| Crystal | System | lab value | Method | Computed electronic band gap [eV] |
|---|---|---|---|---|
| rhombohedral perovskite CsGeCl₃ | on the r2SCAN+rVV10 structure | - | HSE06 with spin-orbit coupling | 2.34 |
| γ-Sn₃N₄ | on the r2SCAN structure | band gap 1.55 eV (γ, spinel) | DD-RSH-CAM with spin-orbit coupling | 1.66 |